Relaxed structures from a DFT study of the reaction O-H* + O-Mg(C5H5)* → (O)2Mg* + CpH (later ligand exchange; following O-H* + MgCp2 → O-Mg(C5H5)* + CpH; the grafted Mg is bonded to one O and one OH of the surface) on α-cristobalite SiO2(101) with 4.9 single silanols per nm²

They can include metastable forms, forms that only their symmetry keeps from distorting, and reference structures, such as a clean host or a free molecule. Many lattices were held, and may come from another functional. Learned potentials proposed many of the starting structures, and made any amorphous part.

A slab (5 C, 20 H, 1 Mg, 64 O and 32 Si atoms), relaxed in r2SCAN+rVV10 with the first 40 atoms held:
122
Lattice="12.8567 0 0 -2.0524 12.6918 0 0 0 25" pbc="T T F"
H 7.08 2.814 6
H 3.353 5.987 6
H -0.375 9.16 6
H 8.755 12.333 6
H 1.73 0.184 6.474
H 10.859 3.357 6.474
H 7.132 6.53 6.474
H 3.405 9.703 6.474
O 5.86 1.102 7.332
O 2.133 4.275 7.332
O 11.262 7.448 7.332
O 7.535 10.621 7.332
Si 6.589 2.542 7.355
Si 2.862 5.715 7.355
Si -0.866 8.888 7.355
Si 8.264 12.061 7.355
Si 2.254 0.295 7.843
O 9.267 0.518 7.774
Si 11.383 3.467 7.843
O 5.539 3.691 7.774
Si 7.656 6.64 7.843
O 1.812 6.864 7.774
Si 3.929 9.813 7.843
O 10.941 10.037 7.774
O 0 2.816 7.898
O 9.129 5.989 7.898
O 5.402 9.162 7.898
O 1.675 12.335 7.898
Si 5.232 0.017 8.345
O 2.383 1.84 8.29
Si 1.505 3.19 8.345
O 11.512 5.013 8.29
Si 10.634 6.363 8.345
O 7.785 8.186 8.29
Si 6.907 9.536 8.345
O 4.058 11.358 8.29
O 7.806 2.577 8.414
O 4.078 5.75 8.414
O 0.351 8.923 8.414
O 9.481 12.096 8.414
Si 1.639 8.064 8.84
Si 9.107 1.72 8.854
O 10.409 2.674 8.867
Si 5.378 4.897 8.865
O 6.685 5.847 8.865
O 2.955 9.006 8.871
Si 10.786 11.237 8.856
O -0.775 12.2 8.862
O 5.264 0.635 9.835
O 1.543 3.829 9.825
O 10.652 7.003 9.824
O 6.959 10.147 9.837
O 1.314 7.461 10.3
O 8.918 1.151 10.36
O 5.188 4.405 10.397
O 10.635 10.657 10.355
O 0.113 2.112 11.201
O 9.232 5.303 11.233
O 5.493 8.461 11.223
O 1.755 11.624 11.22
Si 4.593 0.342 11.273
Si 0.876 3.54 11.261
Si 10 6.732 11.269
Si 6.301 9.866 11.278
O 3.6 1.565 11.625
O -0.171 4.718 11.608
O 8.969 7.92 11.629
O 5.259 11.07 11.589
O 3.356 6.934 11.823
Si 1.884 7.601 11.798
Si 9.411 1.346 11.892
Si -1.733 10.844 11.894
Si 5.631 4.573 11.952
O 10.889 0.754 12.125
O 7.118 3.995 12.172
O 2.102 9.149 12.215
O -0.268 10.227 12.16
O 9.46 2.9 12.315
Si 4.801 7.467 12.298
O -1.639 12.412 12.282
O 5.777 0.35 12.391
Si 12.446 1.101 12.364
O 2.029 3.549 12.395
Si 8.678 4.312 12.399
O 11.172 6.742 12.382
O 7.436 9.879 12.428
Si 1.299 10.589 12.417
O 5.683 6.122 12.463
Si -0.391 5.849 12.749
Si 5.061 12.217 12.707
O 8.389 0.498 12.835
Si 3.351 2.69 12.764
O 0.901 6.823 12.819
Si 8.794 9.049 12.787
O 10.036 10.082 12.814
O 4.607 3.706 12.856
O 4.652 8.377 13.661
O -0.195 1.823 13.811
O 8.911 5.025 13.845
O 1.83 11.088 13.816
O 4.806 11.417 14.147
H 0.699 1.755 14.178
O 3.006 1.967 14.18
H 9.82 5.031 14.18
O -0.746 5.136 14.168
O 8.64 8.372 14.245
H -0.418 4.239 14.309
H 8.551 7.413 14.291
Mg 3.288 9.908 14.344
H 3.424 1.116 14.363
H 4.619 7.879 14.55
H 5.605 11.179 14.634
H 2.308 6.452 15.423
C 2.849 7.301 15.824
H 1.28 8.876 15.909
C 2.317 8.583 16.03
H 4.874 6.456 16.235
C 4.209 7.312 16.217
C 3.363 9.409 16.569
C 4.521 8.61 16.68
H 3.235 10.409 16.971
H 5.478 8.929 17.075

A slab (5 C, 20 H, 1 Mg, 64 O and 32 Si atoms), relaxed in r2SCAN+rVV10 with the first 40 atoms held:
122
Lattice="12.8567 0 0 -2.0524 12.6918 0 0 0 25" pbc="T T F"
H 7.08 2.814 6
H 3.353 5.987 6
H -0.375 9.16 6
H 8.755 12.333 6
H 1.73 0.184 6.474
H 10.859 3.357 6.474
H 7.132 6.53 6.474
H 3.405 9.703 6.474
O 5.86 1.102 7.332
O 2.133 4.275 7.332
O 11.262 7.448 7.332
O 7.535 10.621 7.332
Si 6.589 2.542 7.355
Si 2.862 5.715 7.355
Si -0.866 8.888 7.355
Si 8.264 12.061 7.355
Si 2.254 0.295 7.843
O 9.267 0.518 7.774
Si 11.383 3.467 7.843
O 5.539 3.691 7.774
Si 7.656 6.64 7.843
O 1.812 6.864 7.774
Si 3.929 9.813 7.843
O 10.941 10.037 7.774
O 0 2.816 7.898
O 9.129 5.989 7.898
O 5.402 9.162 7.898
O 1.675 12.335 7.898
Si 5.232 0.017 8.345
O 2.383 1.84 8.29
Si 1.505 3.19 8.345
O 11.512 5.013 8.29
Si 10.634 6.363 8.345
O 7.785 8.186 8.29
Si 6.907 9.536 8.345
O 4.058 11.358 8.29
O 7.806 2.577 8.414
O 4.078 5.75 8.414
O 0.351 8.923 8.414
O 9.481 12.096 8.414
Si 9.103 1.72 8.854
O 10.408 2.673 8.866
Si 5.375 4.888 8.863
O 6.679 5.846 8.864
Si 1.652 8.065 8.851
O 2.953 9.022 8.868
Si 10.783 11.241 8.856
O -0.771 12.194 8.865
O 5.27 0.67 9.809
O 1.526 3.839 9.819
O 10.643 6.997 9.828
O 6.92 10.172 9.827
O 8.894 1.149 10.353
O 5.17 4.323 10.362
O 1.447 7.503 10.353
O 10.615 10.698 10.375
Si 4.539 0.479 11.225
O 0.009 2.202 11.199
O 9.134 5.366 11.246
O 5.451 8.509 11.247
O 1.697 11.74 11.204
Si 0.841 3.601 11.256
Si 9.95 6.767 11.263
Si 6.231 9.931 11.262
O 3.532 1.695 11.486
O -0.168 4.831 11.563
O 8.96 8.006 11.581
O 5.205 11.143 11.576
Si 9.339 1.372 11.896
Si 5.585 4.508 11.922
Si 1.893 7.724 11.894
Si 11.028 10.938 11.925
O 10.814 0.776 12.158
O 7.074 3.93 12.173
O 3.362 7.136 12.172
O 2.007 9.305 12.246
O 9.444 2.938 12.272
O 5.705 6.081 12.299
O -0.348 10.367 12.254
Si 1.217 10.697 12.339
O -1.722 12.506 12.308
O 5.696 0.464 12.357
Si 12.352 1.202 12.371
O 1.964 3.587 12.408
Si 8.617 4.323 12.389
O 11.102 6.777 12.4
Si 4.919 7.482 12.396
O 7.384 9.969 12.398
Si -0.419 5.921 12.735
Si 8.714 9.111 12.742
Si 4.952 12.279 12.704
O 8.286 0.563 12.832
Si 3.271 2.672 12.787
O 0.824 6.959 12.835
O 9.97 10.132 12.844
O 4.537 3.711 12.852
O -0.293 1.949 13.806
O 8.867 5.016 13.845
O 5.155 8.196 13.845
O 1.601 11.407 13.8
H 2.565 11.37 13.996
O 2.974 1.802 14.067
O -0.744 5.167 14.14
O 4.514 11.535 14.101
H 0.616 1.936 14.15
H -0.434 4.256 14.23
H 9.774 4.963 14.179
H 6.058 8.142 14.191
O 8.376 8.373 14.153
H 8.742 7.493 14.301
H 4.924 10.683 14.3
Mg 2.72 0.168 14.967
H 10.56 12.152 15.349
H -0.538 10.16 15.751
C -1.376 12.221 15.914
C -0.457 11.167 16.141
C 1.145 0.676 16.609
H 0.653 1.639 16.652
C 0.589 11.663 16.958
C 2.36 0.335 17.249
H 1.433 11.095 17.327
H 2.957 0.99 17.87

A slab (5 C, 20 H, 1 Mg, 64 O and 32 Si atoms), relaxed in r2SCAN+rVV10 with the first 40 atoms held:
122
Lattice="12.8567 0 0 -2.0524 12.6918 0 0 0 25" pbc="T T F"
H 7.08 2.814 6
H 3.353 5.987 6
H -0.375 9.16 6
H 8.755 12.333 6
H 1.73 0.184 6.474
H 10.859 3.357 6.474
H 7.132 6.53 6.474
H 3.405 9.703 6.474
O 5.86 1.102 7.332
O 2.133 4.275 7.332
O 11.262 7.448 7.332
O 7.535 10.621 7.332
Si 6.589 2.542 7.355
Si 2.862 5.715 7.355
Si -0.866 8.888 7.355
Si 8.264 12.061 7.355
Si 2.254 0.294 7.843
O 9.266 0.518 7.774
Si 11.383 3.467 7.843
O 5.539 3.691 7.774
Si 7.656 6.64 7.843
O 1.812 6.864 7.774
Si 3.929 9.813 7.843
O 10.942 10.037 7.774
O 0 2.816 7.898
O 9.129 5.989 7.898
O 5.402 9.162 7.898
O 1.675 12.335 7.898
Si 5.232 0.017 8.345
O 2.383 1.84 8.29
Si 1.505 3.19 8.345
O 11.512 5.013 8.29
Si 10.634 6.363 8.345
O 7.785 8.186 8.29
Si 6.907 9.536 8.345
O 4.058 11.358 8.29
O 7.806 2.577 8.414
O 4.078 5.75 8.414
O 0.351 8.923 8.414
O 9.48 12.096 8.414
Si 9.106 1.721 8.85
O 10.408 2.675 8.867
Si 5.377 4.89 8.856
O 6.679 5.848 8.867
Si 1.651 8.068 8.859
O 2.958 9.017 8.864
Si 10.781 11.238 8.854
O -0.776 12.196 8.865
O 5.277 0.673 9.81
O 1.527 3.826 9.829
O 10.648 7.002 9.825
O 6.906 10.169 9.833
O 5.181 4.302 10.349
O 8.916 1.146 10.352
O 1.453 7.531 10.371
O 10.579 10.666 10.351
Si 4.542 0.403 11.214
O 0.026 2.196 11.24
O 9.15 5.366 11.237
O 1.725 11.675 11.151
Si 0.847 3.594 11.269
Si 9.96 6.771 11.261
O 5.464 8.512 11.282
Si 6.245 9.928 11.281
O 3.525 1.619 11.51
O -0.144 4.828 11.594
O 8.957 7.995 11.587
O 5.223 11.141 11.624
Si 9.389 1.381 11.882
Si 5.625 4.501 11.896
Si 1.904 7.759 11.915
Si 11.068 10.884 11.883
O -0.321 10.281 12.124
O 10.846 0.76 12.164
O 7.108 3.917 12.159
O 3.367 7.123 12.168
O -1.684 12.457 12.245
O 9.494 2.946 12.251
O 5.72 6.068 12.27
O 2.034 9.315 12.322
O 5.706 0.452 12.352
Si 12.398 1.141 12.38
O 1.994 3.572 12.413
Si 8.651 4.32 12.379
O 11.111 6.778 12.397
Si 4.92 7.462 12.406
O 7.41 9.978 12.405
Si 1.218 10.731 12.401
Si 3.313 2.678 12.721
Si -0.404 5.94 12.746
Si 8.738 9.112 12.743
Si 4.987 12.325 12.692
O 8.322 0.595 12.829
O 4.579 3.686 12.828
O 0.842 6.964 12.849
O 10.006 10.109 12.834
O -0.218 1.814 13.846
O 8.894 4.999 13.841
O 1.531 11.506 13.752
O 5.154 8.11 13.88
H 3.202 0.883 14.042
O 3.017 1.841 14.086
H 0.689 1.752 14.181
H 9.807 4.962 14.165
O -0.755 5.203 14.157
H 6.07 8.124 14.191
O 8.388 8.386 14.16
O 4.635 11.658 14.179
H -0.35 4.344 14.326
H 8.772 7.517 14.326
H 5.36 11.238 14.659
Mg 2.837 11.03 15.041
H 2.87 8.125 15.894
C 2.871 9.11 16.34
H 5.051 9.534 16.56
H 0.702 9.569 16.58
C 1.733 9.866 16.713
C 4.026 9.864 16.68
C 3.6 11.09 17.25
C 2.18 11.093 17.265
H 4.24 11.875 17.632
H 1.551 11.883 17.654

A slab (5 C, 20 H, 1 Mg, 64 O and 32 Si atoms), relaxed in r2SCAN+rVV10 with the first 40 atoms held:
122
Lattice="12.8567 0 0 -2.0524 12.6918 0 0 0 25" pbc="T T F"
H 7.08 2.814 6
H 3.353 5.987 6
H -0.375 9.16 6
H 8.755 12.333 6
H 1.73 0.184 6.474
H 10.859 3.357 6.474
H 7.132 6.53 6.474
H 3.405 9.703 6.474
O 5.86 1.102 7.332
O 2.133 4.275 7.332
O 11.262 7.448 7.332
O 7.535 10.621 7.332
Si 6.589 2.542 7.355
Si 2.862 5.715 7.355
Si -0.866 8.888 7.355
Si 8.264 12.061 7.355
Si 2.254 0.295 7.843
O 9.267 0.518 7.774
Si 11.383 3.467 7.843
O 5.539 3.691 7.774
Si 7.656 6.64 7.843
O 1.812 6.864 7.774
Si 3.929 9.813 7.843
O 10.941 10.037 7.774
O 0 2.816 7.898
O 9.129 5.989 7.898
O 5.402 9.162 7.898
O 1.675 12.335 7.898
Si 5.232 0.017 8.345
O 2.383 1.84 8.29
Si 1.505 3.19 8.345
O 11.512 5.013 8.29
Si 10.634 6.363 8.345
O 7.785 8.186 8.29
Si 6.907 9.536 8.345
O 4.058 11.358 8.29
O 7.806 2.577 8.414
O 4.078 5.75 8.414
O 0.351 8.923 8.414
O 9.481 12.096 8.414
Si 9.106 1.721 8.85
O 10.408 2.675 8.866
Si 5.377 4.89 8.855
O 6.679 5.848 8.866
Si 1.651 8.068 8.859
O 2.959 9.018 8.865
Si 10.781 11.238 8.854
O -0.775 12.196 8.865
O 5.274 0.673 9.81
O 1.527 3.826 9.829
O 10.649 7.002 9.826
O 6.903 10.169 9.833
O 5.179 4.299 10.347
O 8.916 1.145 10.352
O 1.454 7.528 10.369
O 10.58 10.666 10.351
Si 4.541 0.402 11.215
O 0.031 2.189 11.239
O 9.151 5.364 11.236
O 1.727 11.673 11.156
Si 0.847 3.591 11.269
Si 9.961 6.77 11.261
O 5.464 8.511 11.282
Si 6.244 9.928 11.282
O 3.522 1.616 11.511
O -0.147 4.821 11.595
O 8.956 7.992 11.589
O 5.222 11.14 11.627
Si 9.39 1.38 11.882
Si 5.626 4.498 11.893
Si 1.906 7.755 11.913
Si 11.07 10.881 11.884
O -0.319 10.278 12.124
O 10.847 0.759 12.163
O 7.108 3.912 12.153
O 3.369 7.12 12.166
O -1.683 12.453 12.249
O 9.496 2.945 12.252
O 5.723 6.064 12.266
O 2.035 9.31 12.32
O 5.707 0.454 12.351
Si 12.4 1.138 12.381
O 1.995 3.573 12.412
Si 8.65 4.317 12.376
O 11.112 6.774 12.397
Si 4.923 7.459 12.405
O 7.411 9.979 12.403
Si 1.22 10.726 12.404
Si 3.313 2.677 12.721
Si -0.404 5.935 12.746
Si 8.737 9.11 12.744
Si 4.987 12.326 12.693
O 8.323 0.595 12.828
O 4.58 3.683 12.826
O 0.842 6.959 12.845
O 10.008 10.104 12.835
O -0.218 1.815 13.845
O 8.887 4.997 13.839
O 1.533 11.494 13.758
O 5.159 8.104 13.879
H 3.201 0.886 14.047
O 3.015 1.843 14.088
H 0.689 1.756 14.18
H 9.797 4.959 14.169
O -0.752 5.199 14.159
H 6.076 8.124 14.188
O 8.383 8.388 14.161
O 4.631 11.664 14.181
H -0.359 4.334 14.32
H 8.77 7.521 14.331
H 5.355 11.25 14.67
Mg 2.84 11.022 15.048
H 3.15 8.134 15.908
C 3.039 9.113 16.354
H 0.828 9.343 16.533
H 5.156 9.759 16.64
C 1.819 9.748 16.692
C 4.099 9.982 16.725
C 2.12 11.013 17.255
C 3.533 11.16 17.277
H 1.401 11.733 17.622
H 4.078 12.006 17.675

A slab (5 C, 20 H, 1 Mg, 64 O and 32 Si atoms), relaxed in r2SCAN+rVV10 with the first 40 atoms held:
122
Lattice="12.8567 0 0 -2.0524 12.6918 0 0 0 25" pbc="T T F"
H 7.08 2.814 6
H 3.353 5.987 6
H -0.375 9.16 6
H 8.755 12.333 6
H 1.73 0.184 6.474
H 10.859 3.357 6.474
H 7.132 6.53 6.474
H 3.405 9.703 6.474
O 5.86 1.102 7.332
O 2.133 4.275 7.332
O 11.262 7.448 7.332
O 7.535 10.621 7.332
Si 6.589 2.542 7.355
Si 2.862 5.715 7.355
Si -0.866 8.888 7.355
Si 8.264 12.061 7.355
Si 2.254 0.294 7.843
O 9.266 0.518 7.774
Si 11.383 3.467 7.843
O 5.539 3.691 7.774
Si 7.656 6.64 7.843
O 1.812 6.864 7.774
Si 3.929 9.813 7.843
O 10.942 10.037 7.774
O 0 2.816 7.898
O 9.129 5.989 7.898
O 5.402 9.162 7.898
O 1.675 12.335 7.898
Si 5.232 0.017 8.345
O 2.383 1.84 8.29
Si 1.505 3.19 8.345
O 11.512 5.013 8.29
Si 10.634 6.363 8.345
O 7.785 8.186 8.29
Si 6.907 9.536 8.345
O 4.058 11.358 8.29
O 7.806 2.577 8.414
O 4.078 5.75 8.414
O 0.351 8.923 8.414
O 9.48 12.096 8.414
Si 9.107 1.719 8.853
O 10.408 2.676 8.868
Si 5.378 4.895 8.856
O 6.682 5.848 8.866
Si 1.65 8.064 8.854
O 2.955 9.018 8.864
Si 10.781 11.236 8.857
O -0.777 12.197 8.863
O 5.228 0.65 9.837
O 1.51 3.847 9.814
O 10.643 7.005 9.825
O 6.96 10.182 9.817
O 1.452 7.473 10.344
O 8.916 1.147 10.356
O 5.19 4.351 10.369
O 10.59 10.659 10.353
O 0.044 2.189 11.234
Si 0.818 3.614 11.246
O 9.175 5.355 11.247
O 5.445 8.524 11.189
Si 6.25 9.928 11.23
Si 4.529 0.419 11.278
Si 9.96 6.775 11.262
O 1.675 11.716 11.258
O 5.223 11.148 11.51
O 3.568 1.668 11.638
O -0.207 4.819 11.569
O 8.939 7.986 11.585
Si 9.38 1.363 11.895
Si 5.641 4.576 11.911
Si 1.901 7.727 11.882
Si 11.064 10.874 11.894
O 3.379 7.117 12.146
O 10.849 0.773 12.173
O 7.107 3.964 12.184
O 2.025 9.286 12.228
O -0.34 10.255 12.166
O -1.692 12.449 12.245
O 9.46 2.926 12.28
O 5.757 6.143 12.3
O 5.717 0.422 12.408
Si 12.407 1.141 12.381
O 1.984 3.664 12.363
Si 8.661 4.325 12.398
O 11.112 6.803 12.399
Si 4.917 7.519 12.358
O 7.373 9.959 12.392
Si 1.209 10.682 12.458
Si -0.419 5.933 12.732
Si 8.712 9.107 12.737
Si 5.002 12.252 12.658
O 8.319 0.543 12.823
Si 3.299 2.813 12.756
O 0.854 6.924 12.825
O 9.972 10.112 12.826
O 4.581 3.797 12.855
O -0.194 1.829 13.837
O 5.158 8.294 13.787
O 8.92 5.007 13.855
O 1.531 11.315 13.861
H 0.725 1.803 14.148
O -0.771 5.193 14.142
H 6.058 8.207 14.14
H 4.953 10.478 14.056
O 4.666 11.41 14.056
O 2.871 2.176 14.188
H 9.838 4.98 14.166
O 8.347 8.382 14.151
H -0.377 4.328 14.303
H 8.749 7.525 14.332
H 3.444 1.55 14.652
Mg 2.872 11.809 15.058
H 5.105 2.111 15.952
C 5.045 1.102 16.344
H 7.195 0.537 16.529
H 2.844 0.772 16.631
C 6.154 0.287 16.685
C 3.86 0.41 16.724
C 3.607 11.782 17.255
C 2.188 11.859 17.279
H 4.206 10.966 17.639
H 1.514 11.106 17.665

A slab (5 C, 20 H, 1 Mg, 64 O and 32 Si atoms), relaxed in r2SCAN+rVV10 with the first 40 atoms held:
122
Lattice="12.8567 0 0 -2.0524 12.6918 0 0 0 25" pbc="T T F"
H 7.08 2.814 6
H 3.353 5.987 6
H -0.375 9.16 6
H 8.755 12.333 6
H 1.73 0.184 6.474
H 10.859 3.357 6.474
H 7.132 6.53 6.474
H 3.405 9.703 6.474
O 5.86 1.102 7.332
O 2.133 4.275 7.332
O 11.262 7.448 7.332
O 7.535 10.621 7.332
Si 6.589 2.542 7.355
Si 2.862 5.715 7.355
Si -0.866 8.888 7.355
Si 8.264 12.061 7.355
Si 2.254 0.294 7.843
O 9.266 0.518 7.774
Si 11.383 3.467 7.843
O 5.539 3.691 7.774
Si 7.656 6.64 7.843
O 1.812 6.864 7.774
Si 3.929 9.813 7.843
O 10.942 10.037 7.774
O 0 2.816 7.898
O 9.129 5.989 7.898
O 5.402 9.162 7.898
O 1.675 12.335 7.898
Si 5.232 0.017 8.345
O 2.383 1.84 8.29
Si 1.505 3.19 8.345
O 11.512 5.013 8.29
Si 10.634 6.363 8.345
O 7.785 8.186 8.29
Si 6.907 9.536 8.345
O 4.058 11.358 8.29
O 7.806 2.577 8.414
O 4.078 5.75 8.414
O 0.351 8.923 8.414
O 9.48 12.096 8.414
Si 9.102 1.719 8.846
Si 5.381 4.896 8.848
O 10.41 2.67 8.868
O 6.683 5.849 8.866
Si 1.65 8.067 8.863
O 2.958 9.014 8.863
Si 10.775 11.236 8.856
O -0.777 12.193 8.866
O 5.28 0.638 9.836
O 10.672 7.006 9.822
O 6.933 10.179 9.822
O 1.541 3.782 9.85
O 8.861 1.146 10.334
O 10.53 10.676 10.349
O 5.205 4.325 10.35
O 1.453 7.516 10.37
O 9.252 5.293 11.208
O 5.485 8.495 11.223
O 1.775 11.599 11.171
Si 4.604 0.313 11.265
O 0.075 2.123 11.291
Si 0.885 3.524 11.298
Si 10.008 6.727 11.258
Si 6.269 9.913 11.263
O 3.583 1.533 11.61
O -0.113 4.743 11.638
O 8.962 7.904 11.604
O 5.248 11.114 11.609
Si 9.368 1.326 11.856
Si 5.7 4.545 11.875
Si 1.923 7.725 11.914
Si 11.056 10.818 11.877
O 10.825 0.65 12.02
O -0.329 10.2 12
O 7.168 3.931 12.132
O 3.4 7.096 12.124
O 9.538 2.883 12.259
O 5.783 6.1 12.284
O -1.72 12.375 12.332
O 5.732 0.346 12.435
Si 12.349 1.056 12.36
O 2.048 3.493 12.435
Si 8.725 4.275 12.361
O 11.167 6.739 12.386
Si 4.942 7.481 12.372
O 2.023 9.266 12.354
O 7.436 9.918 12.381
Si 1.183 10.667 12.401
Si 3.422 2.692 12.704
Si 8.74 9.035 12.747
O 8.319 0.584 12.831
O 4.646 3.733 12.807
Si -0.367 5.887 12.759
O 0.896 6.883 12.85
O 10.025 10.011 12.837
Si 5.042 12.218 12.778
O 12.486 1.815 13.805
O 8.962 4.971 13.818
O 5.141 8.185 13.829
O 1.303 11.454 13.752
H 9.877 4.963 14.137
O 3.352 1.909 14.168
O -0.729 5.159 14.176
H 6.051 8.224 14.158
O 8.375 8.313 14.161
O 4.916 11.523 14.234
H -0.379 4.267 14.296
H 8.704 7.416 14.297
H 4.676 10.588 14.256
H 12.268 1.303 14.589
Mg 3.828 0.051 14.996
H 3.5 2.454 14.957
H 6.412 0.802 16.442
C 5.388 0.551 16.683
H 3.392 11.015 16.782
C 4.328 1.464 16.911
H 4.418 2.545 16.917
C 2.826 11.932 16.871
C 3.159 0.719 17.21
C 1.45 12.037 17.193
H 0.78 11.21 17.391
H 2.185 1.128 17.451

A slab (5 C, 20 H, 1 Mg, 64 O and 32 Si atoms), relaxed in r2SCAN+rVV10 with the first 40 atoms held:
122
Lattice="12.8567 0 0 -2.0524 12.6918 0 0 0 25" pbc="T T F"
H 7.08 2.814 6
H 3.353 5.987 6
H -0.375 9.16 6
H 8.755 12.333 6
H 1.73 0.184 6.474
H 10.859 3.357 6.474
H 7.132 6.53 6.474
H 3.405 9.703 6.474
O 5.86 1.102 7.332
O 2.133 4.275 7.332
O 11.262 7.448 7.332
O 7.535 10.621 7.332
Si 6.589 2.542 7.355
Si 2.862 5.715 7.355
Si -0.866 8.888 7.355
Si 8.264 12.061 7.355
Si 2.254 0.294 7.843
O 9.266 0.518 7.774
Si 11.383 3.467 7.843
O 5.539 3.691 7.774
Si 7.656 6.64 7.843
O 1.812 6.864 7.774
Si 3.929 9.813 7.843
O 10.942 10.037 7.774
O 0 2.816 7.898
O 9.129 5.989 7.898
O 5.402 9.162 7.898
O 1.675 12.335 7.898
Si 5.232 0.017 8.345
O 2.383 1.84 8.29
Si 1.505 3.19 8.345
O 11.512 5.013 8.29
Si 10.634 6.363 8.345
O 7.785 8.186 8.29
Si 6.907 9.536 8.345
O 4.058 11.358 8.29
O 7.806 2.577 8.414
O 4.078 5.75 8.414
O 0.351 8.923 8.414
O 9.48 12.096 8.414
Si 9.103 1.72 8.847
Si 5.382 4.898 8.847
O 10.409 2.67 8.868
O 6.683 5.852 8.865
Si 1.649 8.066 8.86
O 2.956 9.017 8.863
Si 10.779 11.236 8.858
O -0.777 12.196 8.865
O 5.295 0.634 9.838
O 10.652 7.002 9.825
O 6.917 10.194 9.818
O 1.524 3.772 9.856
O 8.862 1.144 10.336
O 5.209 4.334 10.348
O 1.449 7.493 10.356
O 10.565 10.673 10.356
Si 4.525 0.367 11.225
O 9.207 5.319 11.233
O 5.444 8.52 11.204
Si 6.237 9.928 11.25
O 1.692 11.658 11.17
O -0.009 2.162 11.291
Si 0.848 3.539 11.303
Si 9.979 6.746 11.264
O 3.559 1.627 11.522
O -0.125 4.785 11.624
O 8.945 7.941 11.597
O 5.2 11.129 11.595
Si 9.343 1.341 11.866
Si 5.67 4.572 11.881
Si 1.91 7.733 11.896
Si 11.05 10.846 11.898
O 10.79 0.667 12.077
O 3.383 7.103 12.13
O -0.341 10.237 12.109
O 7.129 3.946 12.162
O 9.492 2.897 12.263
O 5.777 6.134 12.27
O 2.027 9.288 12.272
O -1.736 12.411 12.317
Si 12.323 1.084 12.382
Si 8.687 4.294 12.384
O 11.138 6.762 12.391
Si 4.921 7.502 12.364
O 7.394 9.945 12.378
Si 1.197 10.686 12.426
O 5.632 0.382 12.455
O 1.99 3.485 12.459
Si 3.39 2.716 12.707
Si 8.71 9.07 12.739
Si 4.975 12.247 12.731
O 8.254 0.592 12.813
O 4.583 3.797 12.79
Si -0.386 5.918 12.756
O 0.87 6.926 12.845
O 9.986 10.054 12.833
O 12.494 1.815 13.831
O 8.935 4.975 13.843
O 5.135 8.233 13.808
O 1.464 11.425 13.783
O 3.412 1.834 14.086
H 9.849 4.952 14.166
O -0.747 5.193 14.172
H 6.04 8.222 14.153
O 8.33 8.355 14.153
H 4.635 10.611 14.238
O 4.647 11.578 14.185
H -0.338 4.337 14.344
H 8.708 7.486 14.333
Mg 4.564 0.129 14.485
H -0.176 1.253 14.587
H 3.619 2.3 14.958
H 7.063 1.118 15.631
H 5.959 3.553 15.655
C 6.067 1.363 15.979
C 5.51 2.649 16.048
C 5.155 0.457 16.62
C 4.253 2.557 16.692
H 3.602 3.388 16.94
H 3.309 12.113 16.874
C 4.037 1.207 17.046
H 3.179 0.815 17.577

A slab (5 C, 20 H, 1 Mg, 64 O and 32 Si atoms), relaxed in r2SCAN+rVV10 with the first 40 atoms held:
122
Lattice="12.8567 0 0 -2.0524 12.6918 0 0 0 25" pbc="T T F"
H 7.08 2.814 6
H 3.353 5.987 6
H -0.375 9.16 6
H 8.755 12.333 6
H 1.73 0.184 6.474
H 10.859 3.357 6.474
H 7.132 6.53 6.474
H 3.405 9.703 6.474
O 5.86 1.102 7.332
O 2.133 4.275 7.332
O 11.262 7.448 7.332
O 7.535 10.621 7.332
Si 6.589 2.542 7.355
Si 2.862 5.715 7.355
Si -0.866 8.888 7.355
Si 8.264 12.061 7.355
Si 2.254 0.294 7.843
O 9.266 0.518 7.774
Si 11.383 3.467 7.843
O 5.539 3.691 7.774
Si 7.656 6.64 7.843
O 1.812 6.864 7.774
Si 3.929 9.813 7.843
O 10.942 10.037 7.774
O 0 2.816 7.898
O 9.129 5.989 7.898
O 5.402 9.162 7.898
O 1.675 12.335 7.898
Si 5.232 0.017 8.345
O 2.383 1.84 8.29
Si 1.505 3.19 8.345
O 11.512 5.013 8.29
Si 10.634 6.363 8.345
O 7.785 8.186 8.29
Si 6.907 9.536 8.345
O 4.058 11.358 8.29
O 7.806 2.577 8.414
O 4.078 5.75 8.414
O 0.351 8.923 8.414
O 9.48 12.096 8.414
Si 9.108 1.721 8.849
O 10.406 2.679 8.865
Si 5.38 4.896 8.852
O 6.681 5.852 8.862
Si 1.649 8.065 8.856
O 2.954 9.018 8.863
Si 10.779 11.236 8.856
O -0.776 12.193 8.863
O 1.512 3.806 9.837
O 10.637 7.006 9.824
O 6.908 10.199 9.816
O 5.3 0.607 9.85
O 8.923 1.148 10.35
O 10.561 10.653 10.345
O 5.2 4.34 10.354
O 1.444 7.491 10.35
Si 4.486 0.44 11.227
O -0.051 2.207 11.245
O 9.106 5.401 11.241
O 5.377 8.581 11.213
Si 6.195 9.977 11.237
O 1.6 11.756 11.241
Si 0.812 3.585 11.273
Si 9.934 6.796 11.254
O 3.599 1.76 11.457
O 5.179 11.208 11.543
O -0.169 4.838 11.575
O 8.932 8.025 11.565
Si 9.333 1.411 11.893
Si 5.601 4.601 11.901
Si 1.872 7.765 11.893
Si 11.019 10.883 11.886
O 10.777 0.791 12.245
O 9.441 2.981 12.239
O 7.062 3.987 12.225
O 5.733 6.178 12.244
O 3.34 7.145 12.176
O 1.99 9.33 12.225
O -0.387 10.259 12.156
O -1.748 12.462 12.217
Si 12.347 1.148 12.392
O 1.932 3.54 12.437
Si 8.618 4.362 12.391
O 11.079 6.784 12.397
Si 4.882 7.544 12.369
O 7.337 9.988 12.381
O 5.569 0.386 12.502
Si 1.152 10.712 12.453
Si -0.43 5.946 12.728
Si 8.672 9.132 12.723
Si 4.954 12.287 12.719
O 8.195 0.681 12.798
Si 3.321 2.741 12.751
O 4.508 3.863 12.822
O 0.811 6.976 12.833
O 9.928 10.139 12.831
O 5.126 8.262 13.818
O -0.207 1.801 13.859
O 8.896 5.027 13.858
O 1.44 11.367 13.856
H 0.721 1.748 14.132
O 3.234 1.87 14.066
H 9.823 5.017 14.141
O -0.773 5.197 14.139
H 6.048 8.282 14.117
O 8.307 8.384 14.127
H 4.67 10.597 14.158
O 4.78 11.56 14.166
Mg 4.273 0.302 14.341
H -0.38 4.326 14.277
H 8.678 7.505 14.269
H 7.399 1.163 15.335
H 6.36 3.583 15.515
C 6.455 1.428 15.791
C 5.926 2.666 15.895
H 3.798 3.019 16.048
C 5.54 0.47 16.428
H 3.685 12.1 16.532
C 4.628 2.595 16.625
C 4.453 1.138 16.898
H 3.617 0.711 17.438
H 4.67 3.158 17.571
